tetragonal GeNi₂PdSi₂ (space group No. 99), at 4 GPa
functional: r2SCAN
electronic density of states near the Fermi level (within about 0.4 eV): 0.270 states/eV per atom

orthorhombic MoN₈Nb₇ (space group No. 25)
functional: PBE
electronic density of states near the Fermi level (within about 0.4 eV): 0.229 states/eV per atom

cubic MnSe₂ (space group No. 205)
functional: vdW-DF-cx
electronic density of states near the Fermi level (within about 0.4 eV): 0.727 states/eV per atom
spin polarisation near the Fermi level: -88.50 %
maximum spin magnetic moment on a single atom: 1.130 Bohr magnetons
expt.: MnSe2 (pyrite, Pa-3): ordered moment = 5 μB (for Mn)

hexagonal AsHf₂PRu₂ (space group No. 174), +2% biaxial strain in the (0001) plane
functional: PBE
electronic density of states near the Fermi level (within about 0.4 eV): 0.575 states/eV per atom

monoclinic NiPd₂PtSi₄ (space group No. 6), +2.25% shear strain between [001] and [010]
functional: PBEsol
electronic density of states near the Fermi level (within about 0.4 eV): 0.283 states/eV per atom
strain energy: 2.102 meV per atom
τ: 2.154 GPa

orthorhombic Te₂W (space group No. 31), -2% uniaxial strain along [010]
functional: r²SCAN+D3(BJ)
electronic density of states near the Fermi level (within about 0.4 eV): 0.199 states/eV per atom
strain energy: 5.145 meV per atom
uniaxial stress (+ tensile, − compressive): -3.281 GPa

monoclinic ordered TiGe₀.₂₅Si₁.₇₅ (space group No. 5)
functional: LDA
remark: doubtful: the average over energy may be far from the value at the Fermi level itself, and can even change the other way
electronic density of states near the Fermi level (within about 0.4 eV): 0.367 states/eV per atom

orthorhombic Mg₁₄SbSn (space group No. 38), +2.4% biaxial strain in the (001) plane
functional: LAK
electronic density of states near the Fermi level (within about 0.4 eV): 0.363 states/eV per atom

hexagonal CdSe (space group No. 187)
functional: PBE+D3(BJ)
electronic density of states near the Fermi level (within about 0.4 eV): 0.333 states/eV per atom
total energy per atom referenced to the wurtzite (B4) structure: 246.9 meV per atom

trigonal ordered ReS₀.₅Se₁.₅ (space group No. 156)
functional: MS2
electronic density of states near the Fermi level (within about 0.4 eV): 0.689 states/eV per atom

trigonal As₄IN (space group No. 156)
functional: rev-vdW-DF2
electronic density of states near the Fermi level (within about 0.4 eV): 0.326 states/eV per atom

trigonal C₄Ge₂Pb₃Sn₃ (space group No. 156)
functional: MS2
remark: doubtful: the average over energy may be far from the value at the Fermi level itself, and can even change the other way
electronic density of states near the Fermi level (within about 0.4 eV): 0.205 states/eV per atom

hexagonal Co₆Ge₅SiTi (space group No. 183), -1.5% uniaxial strain along [0001]
functional: LDA
electronic density of states near the Fermi level (within about 0.4 eV): 0.756 states/eV per atom
maximum spin magnetic moment on a single atom: 0.000 Bohr magnetons

LiO₄V₂ spinel, +1.5% biaxial strain in the (001) plane
functional: r2SCAN
electronic density of states near the Fermi level (within about 0.4 eV): 0.350 states/eV per atom
spin polarisation near the Fermi level: 95.00 %
maximum spin magnetic moment on a single atom: 1.432 Bohr magnetons
strain energy: 2.515 meV per atom
average of the two in-plane principal stresses (tension taken as positive): 2.835 GPa

Al3B3N5Sb (space group P3m1)
functional: rev-vdW-DF2
electronic density of states near the Fermi level (within about 0.4 eV): 0.125 states/eV per atom

monoclinic NbO₁₂Ti₅ (space group No. 12)
functional: PBE
remark: doubtful: the average over energy may be far from the value at the Fermi level itself, and can even change the other way
electronic density of states near the Fermi level (within about 0.4 eV): 0.276 states/eV per atom

monoclinic LiMnSeTe (space group No. 8), +3% uniaxial strain along [100], other dimensions held
functional: PBE
electronic density of states near the Fermi level (within about 0.4 eV): 0.219 states/eV per atom
maximum spin magnetic moment on a single atom: 4.347 Bohr magnetons

monoclinic CoFe₉PdPt (space group No. 6), +1.6% uniaxial strain along [001], other dimensions held
functional: PBEsol
electronic density of states near the Fermi level (within about 0.4 eV): 0.834 states/eV per atom
spin polarisation near the Fermi level: -45.57 %
maximum spin magnetic moment on a single atom: 2.767 Bohr magnetons
strain energy: 2.800 meV per atom
uniaxial stress (+ tensile, − compressive): 4.857 GPa

FeSb₃ skutterudite, on the lattice of RhSb3
functional: r2SCAN
electronic density of states near the Fermi level (within about 0.4 eV): 0.463 states/eV per atom
spin polarisation near the Fermi level: -75.37 %
maximum spin magnetic moment on a single atom: 1.335 Bohr magnetons

Co8Ge3Si (space group Pmm2), on the lattice of Pd8Ge3Si
functional: PBEsol
electronic density of states near the Fermi level (within about 0.4 eV): 1.454 states/eV per atom
spin polarisation near the Fermi level: -57.97 %
maximum spin magnetic moment on a single atom: 1.415 Bohr magnetons

tetragonal MoO₉Re₂ (space group No. 123)
functional: r2SCAN
electronic density of states near the Fermi level (within about 0.4 eV): 0.186 states/eV per atom

rhombohedral N₇Sc₆Y (space group No. 166)
functional: PBEsol
electronic density of states near the Fermi level (within about 0.4 eV): 0.043 states/eV per atom

rhombohedral C₃Fe₁₇Y₂ (space group No. 166)
functional: PBEsol
electronic density of states near the Fermi level (within about 0.4 eV): 1.014 states/eV per atom
spin polarisation near the Fermi level: -11.24 %
maximum spin magnetic moment on a single atom: 2.416 Bohr magnetons

perovskite CaO₃Ru, +1.6% uniaxial strain along [100]
functional: PBEsol
electronic density of states near the Fermi level (within about 0.4 eV): 0.669 states/eV per atom
spin polarisation near the Fermi level: -13.40 %
maximum spin magnetic moment on a single atom: 0.625 Bohr magnetons
strain energy: 1.445 meV per atom
uniaxial stress (+ tensile, − compressive): 2.715 GPa

orthorhombic O₈Ru₃Ti (space group No. 71), -0.8% biaxial strain in the (001) plane
functional: LAK
electronic density of states near the Fermi level (within about 0.4 eV): 0.603 states/eV per atom

rhombohedral Ir₃La (space group No. 166), at 4 GPa
functional: r2SCAN
electronic density of states near the Fermi level (within about 0.4 eV): 0.817 states/eV per atom

monoclinic HfN₂Ta (space group No. 5)
functional: SCAN
electronic density of states near the Fermi level (within about 0.4 eV): 0.289 states/eV per atom

trigonal N₃NbTa₂ (space group No. 164)
functional: PW91
electronic density of states near the Fermi level (within about 0.4 eV): 0.272 states/eV per atom

tetragonal CFeO₂Sr (space group No. 123), spins ferromagnetic
functional: MS2
electronic density of states near the Fermi level (within about 0.4 eV): 0.554 states/eV per atom
spin polarisation near the Fermi level: -19.33 %
maximum spin magnetic moment on a single atom: 1.320 Bohr magnetons

monoclinic C₂TaTi (space group No. 10), +0.75% uniaxial strain along [001]
functional: PBE
electronic density of states near the Fermi level (within about 0.4 eV): 0.293 states/eV per atom

NbSn2 (space group Fddd)
functional: WC
electronic density of states near the Fermi level (within about 0.4 eV): 0.514 states/eV per atom

ZrCo6Ge3Si3 (space group P-6m2), +1.6% biaxial strain in the (0001) plane
functional: PBEsol
remark: doubtful: the average over energy may be far from the value at the Fermi level itself, and can even change the other way
electronic density of states near the Fermi level (within about 0.4 eV): 0.695 states/eV per atom